{"formula": "CaPd2Ga3", "sg": "P6/mmm, #191", "case": "Al dopant on a Ga site (AlGa), 1 in 18", "xc": "HSE06 hybrid DFT", "density of states within about 0.4 eV of the Fermi level [states/eV per atom]": 0.351}
{"formula": "B-niobium(V) oxide", "xc": "r2SCAN meta-GGA", "computed widest gap near the Fermi level [eV]": 3.052, "computed gap between filled and empty levels [eV]": 3.052, "experiment": "Nb2O5 (phase not stated): band gap 3.4 eV (approximate)"}
{"formula": "ordered In0.2Ga0.8As0.2Sb0.8", "sg": "Imm2, #44", "xc": "DFT (PBEsol)", "bulk modulus [GPa]": 52}
{"formula": "ordered ZnGeTe0.25Se0.75", "sg": "P3m1, #156", "xc": "vdW-DF3-opt2", "remark": "doubtful: the cell and its end members may not have kept one structure", "energy of mixing from ZnGeTe and ZnGeSe in the P3m1 structure [meV/atom]": 7.551}
{"formula": "cubic perovskite BaNbO3", "sg": "Pm-3m, #221", "case": "Mo dopant on a Nb site (MoNb), 1 in 8", "xc": "vdW-DF", "density of states within about 0.4 eV of the Fermi level [states/eV per atom]": 0.263, "largest spin moment on one atom [μB]": 1.235}
{"formula": "tritin tetroxide", "sg": "P2_1/c, #14", "case": "freestanding sheet, 2 layers", "xc": "BEEF-vdW", "ionization potential [eV]": 5.27}
{"formula": "Ag2CuAl2", "sg": "R3m, #160", "xc": "DFT (PBEsol)", "remark": "without LO-TO splitting", "highest zone-center phonon frequency [cm⁻¹]": 338}
{"formula": "MgInF5", "sg": "C2/c, #15", "case": "Pb dopant on an In site (PbIn), 1 in 4", "xc": "DD-r²SCANH", "computed gap between filled and empty levels [eV]": 4.303, "net spin moment of the cell [μB]": 1, "largest spin moment on one atom [μB]": 0.284}
{"formula": "lutetium trifluoride", "sg": "Pm-3m, #221", "case": "Cl dopant on a F site (ClF), 1 in 24", "xc": "r²SCAN+rVV10", "substitution energy [eV]": 2.34}
{"formula": "ordered PbSe0.75Te0.25", "sg": "I4/mmm, #139", "case": "neutral Pb-on-Se antisite (PbSe) (site 2 of 2), 40-atom cell, from the pure elements", "xc": "PET-MAD-S 1.6 (machine-learned potential)", "formation energy [eV]": 2.48}
{"formula": "Cs4H3Br", "sg": "Pmmm", "case": "neutral Br vacancy, 32-atom cell", "xc": "r2SCAN meta-GGA", "net spin moment of the cell [μB]": 1, "largest spin moment on one atom [μB]": 0.027}
{"formula": "ordered W0.6Mo0.4Ge0.4Si1.6", "sg": "C2/m, #12", "case": "(001) slab, 11.4 Å film", "xc": "DFT-LDA", "remark": "doubtful: it includes the strain energy of another functional's geometry", "surface energy [J/m²]": 2.64}